Computed values

As substituting for Si in Ta6GeSi (Pm-3) (1 in 4) was studied in GGA-PBEsol, where its electronic density of states near the Fermi level (within about 0.4 eV) equals 0.893 states/eV per atom.
Within r²SCAN, a Pb substitutional on Bi (8-fold site) in NaScBi<sub>2</sub>Sb<sub>2</sub> (Amm2) (Pb doping level: 25%) is found to have an electronic density of states near the Fermi level (within about 0.4 eV) of 0.344 states/eV per atom.
An As substitutional on Si (site 4 of 5) in ordered Sn<sub>0.375</sub>Si<sub>0.625</sub> (P1) (site fraction 1/20) was studied in GGA-PBEsol, where its electronic density of states near the Fermi level (within about 0.4 eV) equals 0.214 states/eV per atom.
Within GGA-PBEsol, ordered Nb<sub>0.5</sub>Ta<sub>0.5</sub>Si (Pmm2) is found to have an electronic density of states near the Fermi level (within about 0.4 eV) of 0.402 states/eV per atom.
Within AM05, HfZr<sub>2</sub>N<sub>3</sub> (P-3m1) is found to have an electronic density of states near the Fermi level (within about 0.4 eV) of 0.309 states/eV per atom.
Within DFT-LDA, Re1 S8 W3 (Pmm2) is found to have an electronic density of states near the Fermi level (within about 0.4 eV) of 0.223 states/eV per atom.
A neutral O monovacancy (next to 2 Fe) in Sr<sub>3</sub>CuFe<sub>2</sub>O<sub>6</sub> (P4/mmm) (periodic cell with 48 atoms) was studied in GGA-PBEsol, where its electronic density of states near the Fermi level (within about 0.4 eV) equals 0.450 states/eV per atom, its electron spin polarization in an energy window around E<sub>F</sub> equals -62.68 %, its net spin magnetic moment per cell equals 23.93 μ_B and its largest on-site spin moment equals 2.569 μ_B.
AuCuSb (Pmm2) was studied in GGA-PBE, where its electronic density of states near the Fermi level (within about 0.4 eV) equals 0.320 states/eV per atom.
A P substitutional on Sb in pyrite-type AuSb<sub>2</sub> (site fraction 1/16) was studied in r²SCAN, where its electronic density of states near the Fermi level (within about 0.4 eV) equals 0.391 states/eV per atom.
Neutral B in an interstitial position in post-perovskite CaIrO<sub>3</sub> (periodic cell with 30 atoms) was studied in DFT-LDA, where its electronic density of states near the Fermi level (within about 0.4 eV) equals 0.409 states/eV per atom and its largest on-site spin moment equals 0.000 μ_B.
ordered Mg<sub>2.5</sub>Zn<sub>2.5</sub>Ag (Pm) was studied in SCAN, where its electronic density of states near the Fermi level (within about 0.4 eV) equals 0.297 states/eV per atom.
Within GGA-PBEsol, a neutral Ti monovacancy (site 2 of 2) in Hf<sub>2</sub>NbTi<sub>3</sub>C<sub>6</sub> (C2/m) (periodic cell with 24 atoms) is found to have an electronic density of states near the Fermi level (within about 0.4 eV) of 0.325 states/eV per atom.
Within WC, WN (P63/mmc) is found to have an electronic density of states near the Fermi level (within about 0.4 eV) of 0.332 states/eV per atom.
Within GGA-PBE, Hf<sub>4</sub>ZrNbN<sub>6</sub> (P3m1) is found to have an electronic density of states near the Fermi level (within about 0.4 eV) of 0.318 states/eV per atom.
Within GGA-PBE, Hf<sub>6</sub>NbN<sub>7</sub> (R-3m) is found to have an electronic density of states near the Fermi level (within about 0.4 eV) of 0.316 states/eV per atom.
ZrTaAlC (P-3m1) was studied in GGA-PBE, where its electronic density of states near the Fermi level (within about 0.4 eV) equals 0.362 states/eV per atom.
A neutral Ru vacancy (site 2 of 2) in NbRu3O8 (Cmmm) (24-atom cell) was studied in r²SCAN, where its electronic density of states near the Fermi level (within about 0.4 eV) equals 0.642 states/eV per atom.
Within PBE+D3(BJ), Sb substituting for Se (site 2 of 3) in Hf2Se3Te (P3m1) (1 in 12) is found to have an electronic density of states near the Fermi level (within about 0.4 eV) of 0.261 states/eV per atom.
Ga<sub>6</sub>PAs<sub>3</sub>Sb<sub>2</sub> (Cm) was studied in GGA-PBE, where its electronic density of states near the Fermi level (within about 0.4 eV) equals 0.319 states/eV per atom.
Within RPBE, CsHg<sub>2</sub> (Fd-3m) (remark: doubtful) is found to have an electronic density of states near the Fermi level (within about 0.4 eV) of 0.725 states/eV per atom.
Within WC, a Si substitutional on C (next to 6 Nb) in Hf<sub>3</sub>Nb<sub>3</sub>Al<sub>2</sub>C<sub>4</sub> (P-3m1) (site fraction 1/12) is found to have an electronic density of states near the Fermi level (within about 0.4 eV) of 0.323 states/eV per atom.
Within AM05, an O substitutional on N (site 1 of 6) in TaW<sub>5</sub>N<sub>6</sub> (P3m1) (O doping level: 16.7%) is found to have an electronic density of states near the Fermi level (within about 0.4 eV) of 0.677 states/eV per atom.
Within r²SCAN, an As substitutional on Si in Pd<sub>2</sub>Ni<sub>2</sub>SiGe<sub>3</sub> (Pm) (site fraction 1/4) is found to have an electronic density of states near the Fermi level (within about 0.4 eV) of 0.337 states/eV per atom.
Within GGA-PBE, Te substituting for P in Na2Re2AsP (P4mm) (under +3% of biaxial strain in the (001) plane, 1 in 4) is found to have an electronic density of states near the Fermi level (within about 0.4 eV) of 0.470 states/eV per atom.